Computed values

crystal, case, theory, remark, ΔG(lower → upper point) at T = 25 °C using the barrier-determining pair from ωB97M-V [kJ/mol]
cleavage of the Si–O bond of Si(OH)2F-OH by HF in the presence of H3O⁺ in water, "3 additional explicit water molecules, 1 M preassociated etchant, associative pathway", B3LYP-D4/C-PCM, this method missed its lab check, 46.4
the aqueous cleavage of the Si-O bond of Si(OSiH3)(OH)F-OSiH3 (a cluster model of SiO2) by HF2⁻, "3 further explicit waters, etchant at 1 mol/L, associative path", B3LYP-D4/C-PCM, this method missed its lab check, 53.2
hydrolysis of the Si–C bond in Si(OH)3-C(SiH3)3 (a cluster model of SiC or SiCO) by water in aqueous solution, "direct reaction in pure water with 3 more waters included explicitly, no intermediate adduct", B3LYP-D4/C-PCM, this method missed its lab check, 132.0
aqueous cleavage of the Si-O bond of Si(OH)3-OH by HF with H3PO4, "3 additional explicit water molecules, 1 M preassociated etchant, associative pathway", B3LYP-D4/C-PCM, this method missed its lab check, 56.8